{"compound": "In₄PtPd₃", "space_group": "R-3m, #166", "method": "DFT (r2SCAN)", "average volume of palladium atoms by Bader partitioning [Å³]": 18.3, "average volume of platinum atoms by Bader partitioning [Å³]": 21.6, "average volume of indium atoms by Bader partitioning [Å³]": 15.9}
{"compound": "Sm2AlGe6", "space_group": "C2/m", "method": "DFT (r2SCAN)", "elastic constant C11 [GPa]": 125, "elastic constant C12 [GPa]": 75.8, "elastic constant C13 [GPa]": 44.2, "elastic constant C22 [GPa]": 127, "elastic constant C23 [GPa]": 39.4, "elastic constant C33 [GPa]": 160}